- La4InSnSi4 [P4/m, No. 83], at 1.5 GPa: PBE electronic density of states near the Fermi level (within about 0.2 eV) 0.450 states/eV per atom
- RuSi2 [P6/mmm, No. 191]: SCAN electronic density of states near the Fermi level (within about 0.2 eV) 0.538 states/eV per atom